Calculated properties

[DFT-PBEsol] a 4-atom Co cluster on α-cristobalite SiO2(101) with 4.9 Si-CH3 per nm², lowest form found, unreacted with the surface (remark: the same calculation in r2SCAN+rVV10 missed its lab check; rests on an intact structure that is metastable against reacting with the surface): energy per atom to break the cluster up completely into isolated adatoms on the surface = 2.40 eV, energy per atom relative to the bulk metal = 2.97 eV, average energy per atom needed to remove all atoms of the cluster from the surface to vacuum as free atoms = 2.85 eV, energy required to break up into separate 2- and 2-atom clusters on the surface = 3.49 eV
[DFT (r2SCAN)] epsilon-hafnium dihydride, r2SCAN structure: G/A (ballistic) across (001) = 0.406 ×10¹⁵ S/m², G/A (ballistic) across (100) = 0.403 ×10¹⁵ S/m², G/A (ballistic) across (110) = 0.385 ×10¹⁵ S/m², G/A (ballistic) across (101) = 0.404 ×10¹⁵ S/m², G/A (ballistic) across (111) = 0.399 ×10¹⁵ S/m²
[DFT-PBEsol] vacancy-compensated Ba-doped Pca2₁ ZrO2, Ba on 3.12% of cation sites and vacancies on 1.56% of O sites, (001) film at +3% biaxial strain, one quasi-random Zr31BaO63 cell (remark: not checked against measurements): direction-averaged clamped-strain static permittivity = 31.9, clamped out-of-plane dielectric constant of the film (static) = 33.3, mean electronic dielectric constant = 5.44, clamped static relative permittivity along a (long axis) = 24.8, εb at fixed strain (static) = 37.5, static k value along the polar c axis at fixed strain = 33.3
[hybrid DFT (HSE06)] α-aluminium oxide, Os replacing Al (OsAl), net spin 1 μB at charge -2 and 0 μB at charge -3 (remark: one charge is never the lowest (negative U); such values missed their lab check): E(q = -2, Req of q = -3) − E(q = -2, Req of q = -2) = 2.72 eV
[r²SCAN+rVV10] anatase TiO2 with 1 Ti replaced by Hf in a supercell of 8 formula units, (101) film at +2% biaxial strain, space group P1, the ideal anatase cell's axes (remark: not checked against measurements; includes local shifts around the defects): mean Ti polar displacement ⟨ua⟩ = 0.005 Å, mean polar displacement Δ_Ti along b = 0.009 Å, average polar shift of Ti in the c direction = 0.003 Å
[B2GP-PLYP-D3(BJ)//ωB97X-D3(BJ)] the gas-phase dissociative ionization e⁻ + PF2Br → PF2⁺ + Br + 2 e⁻ (remark: not checked against measurements): thermodynamic energy threshold E_thr at 0 K = 11.76 eV
[hybrid DFT (HSE06)] amorphous In-Ga-Zn oxide (In:Ga:Zn = 1:4:1), O vacancy (charge +1; the missing O was bonded to 1 In, 1 Ga and 1 Zn; nearest metals Ga at 1.7 Å, In at 2.0 Å, Zn at 2.5 Å, Ga at 3.2 Å and Ga at 3.5 Å) (remark: not checked against measurements; a learned potential made the glass): E(q) − [E(q+1) + E(q−1)]/2 (positive means charge state q is never stable) = 0.80 eV
[DFT-PBEsol] a 3-atom Sn cluster on bare cubic TaN(100), distorted, lowest form found, unreacted with the surface (remark: the same calculation in r2SCAN+rVV10 missed its lab check; a soft, vacancy-free slab, unlike the real crystal): energy per atom to break the cluster up completely into isolated adatoms on the surface = 0.03 eV, detachment energy of one atom to an isolated adatom = -0.01 eV
[RPBE//rev-vdW-DF2] the reaction CH3CC* → CH2CC* + H* on Ru(0001): activation energy from the adsorbed reactant = 0.92 eV
[hybrid DFT (HSE06)] SiO2 on the basal planes of 4H-SiC, O atom (bonded to 2 Si at 1.63 to 1.64 Å with an angle of 148°; 5.5 Å into the amorphous SiO2 from the interface at the Si face (0001) of 4H-SiC) in a stack (remark: one small model of the interface): IAO-derived net atomic charge q(O) in the ground state = -0.92 e
[PBE0-D3(BJ) on r²SCAN+rVV10 geometries] porous low-k organosilicate glass (SiCOH) with two methyl groups per three Si atoms (simulated as Si27C18O45H54), reaction Si-O + HF → Si-F + H-O of one molecule with one Si-O bond, at one 1.62 Å bond picked as typical, with the attacked Si bonded to 3 O and 1 C, and the leaving O to 2 Si at an angle of 141° to the bond (remark: barely checked against measurements; the glass is a bond-switching model; probably about 0.2 eV too low, to judge by coupled cluster on molecules): reaction barrier measured from the free molecule and the empty glass = 1.05 eV, reaction barrier measured from the molecule's most stable state beside the bond = 1.44 eV
[r²SCAN+rVV10 on r²SCAN geometries] β-Si3N4(0001) with 6.0 F and 6.0 NH per nm², recoil ejection of SiF from the surface, kick 25° from the outward normal at a random open azimuth to the group SiF as a whole, which has 3 Si-N bonds to the surface and whose Si lies 1.28 Å below the highest atom, 1.50 nm² cell at 0 K (remark: not checked against measurements): energy required to fully detach neutral SiF without re-optimisation of either fragment = 13.46 eV
[RPBE ΔSCF on r²SCAN+rVV10 geometries] bare Pnma-NiSi(010) (shortest cell edge along b), surface Ni atom (bonded to 5 Si, and to Se of the adsorbate; level with the adsorbate-free surface's top heavy atom) beside reacted H2Se (split into Se (on Ni and Si) and 2 × H (on Si)), coverage 0.89 per nm² (remark: its lab check passed, but had no case like this; the thin slab distorts; the surface is metastable, as it has a lower form; other products may be lower): Ni 2p3/2 relative binding energy (substrate line set to zero) = -0.66 eV
[ωB97M-V//r²SCAN+rVV10] hydroxylated monoclinic ZrO2(-111) with 4.5 bridging OH nm⁻², inhibitor layer of acetic acid (bound by AcOH + OH* → C2H3O2* + H2O), 1.33 nm² cell (remark: r2SCAN+rVV10 missed its lab check on layers' densities and losses): number of molecules per unit area at saturation (until sites run out or further molecules gain over 1.0 eV less than the first) = 4.5 molecules per nm²
[rev-vdW-DF2] niobium pentafluoride (space group C2/m, #12) (remark: has imaginary modes): nearest-neighbour F-F distance = 2.634 Å, shortest fluorine-niobium distance = 1.842 Å
[ωB97M-V//ωB97X-D3(BJ)] the gas-phase dissociation Sn(OH)(acac)⁻ → Sn(OH) + acac⁻, acac: acetylacetonato (remark: not checked against measurements): dissociation energy D_0 = 1.75 eV